1. Y8GeP3Te4 in R-3m, neutral Te interstitial, 32-atom cell: LDA density of states within about 0.4 eV of the Fermi level 0.339 states/eV per atom
2. Nb₅Ir₄Rh in P4/mmm: SG4 density of states within about 0.2 eV of the Fermi level 0.832 states/eV per atom